Simulation summary

Sc5Si2Te (I4/mcm, #140), (110) facet, half a plane of Sc2Te2 termination above 2 Sc | r²SCAN | surface energy σ 1.31 J/m2
lithium hexafluorotantalate (R-3, #148), (11-26) facet, F termination above 2 F | r²SCAN | surface energy σ 0.22 J/m2
delafossite silver indium oxide (R-3m, #166), (01-15) facet, half a plane of Ag termination above O | r²SCAN | surface energy σ 1.01 J/m2
cadmoindite (cadmium indium sulfide), (310) facet, half a plane of InS2 termination above S | r²SCAN | surface energy σ 0.55 J/m2